| Formula | Symmetry | Method | Debye temperature from elastic constants [K] |
|---|---|---|---|
| monoclinic CaIn₄MgO₈ | Pm | DFT-PBEsol | 335.9 |
| orthorhombic Ag₄NiPd | Pmmm | hybrid DFT (HSE06) | 248.1 |
| trigonal ClGaHg | P3m1 | rev-vdW-DF2 | 92.07 |
| trigonal InO₃Sn | P-31m | HSE06+D3(BJ) | 311.2 |